Crystal  Symmetry  Method  Result
Y₂CuAl₃  Cm  r2SCAN meta-GGA  modulus of elasticity in shear 56.5 GPa; Young's modulus 138 GPa; Poisson ratio 0.22; mass density 4.40 g/cm3; modulus of hydrostatic compression 81.4 GPa; universal elastic anisotropy index 0.20
Mg₂Cu₃Al  P6₃/mmc  r2SCAN meta-GGA  Cu quadrupolar coupling constant CQ (absolute value) 21.9 MHz; highest zero-field quadrupole resonance frequency of the Cu nuclei 11.8 MHz; EFG tensor eigenvalue Vzz for Al -1.72 ×10²¹ V/m²; asymmetry parameter η of the Al EFG tensor 0.00; Al quadrupolar coupling constant CQ (absolute value) 6.10 MHz; highest zero-field quadrupole resonance frequency of the Al nuclei 1.83 MHz
Mg2HgGe  Fm-3m  r2SCAN meta-GGA  closest Mg–Ge contact distance 2.96 Å; closest Mg–Hg contact distance 2.96 Å
V₂MoB₄  Immm  r2SCAN meta-GGA  cell volume per atom 9 Å³ per atom
SrMgAl₂  Cmcm  r2SCAN meta-GGA  aluminum 3p occupation number per atom 2.9; occupied Al 3p band centre relative to EF -2.14 eV
RbNaGa₂Cl₈  R-3  r2SCAN+rVV10  rubidium 4p occupation number per atom 6.0; band center ε_4p − E_VBM of occupied Rb states -8.30 eV; gallium 4s occupation number per atom 0.8; band center ε_4s − E_VBM of occupied Ga states -7.36 eV; gallium 4p occupation number per atom 1.5; chlorine 3p occupation number per atom 5.5
La4NiS7  C2/m  r2SCAN meta-GGA  elastic constant C44 42.5 GPa; elastic constant C55 22.5 GPa; elastic constant C66 23.8 GPa; elastic constant C15 19.3 GPa; elastic constant C25 -4.7 GPa; elastic constant C35 -7.1 GPa
K₂AgGeBr₆  P2₁/c  r2SCAN+rVV10  potassium 3p occupation number per atom 6.0; occupied K 3p band centre relative to EF -13.23 eV; silver 4d occupation number per atom 9.8; occupied Ag 4d band centre relative to EF -3.40 eV; germanium 4s occupation number per atom 1.7; occupied Ge 4s band centre relative to EF -7.30 eV
Mg2Au4ZnAl  R-3m  r2SCAN meta-GGA  interband imaginary permittivity ε″ at 3 eV 4.4; interband imaginary permittivity ε″ at 5 eV 3.1
Ba₂IrSi  R3m  r2SCAN+rVV10  reflectance dip wavelength 400 nm; dip reflectance 36 %
YNbAl  P4/nmm  r2SCAN meta-GGA  interband imaginary permittivity ε″ at 3 eV 14; interband imaginary permittivity ε″ at 5 eV 5.8
MgAl₁₁  P6/mmm  r2SCAN meta-GGA  modulus of elasticity in shear 26.3 GPa; Young's modulus 71.0 GPa; Poisson ratio 0.35; mass density 2.64 g/cm3; modulus of hydrostatic compression 79.1 GPa; universal elastic anisotropy index 1.2